Simulation summary

Compound & Space group & Theory & V/N [Å3/atom] \\
\hline
PbCdPt & P$\bar{4}$3m, No. 215 & PBE & 24.4 \\
WTiCB & R3m, No. 160 & PBEsol & 10.5 \\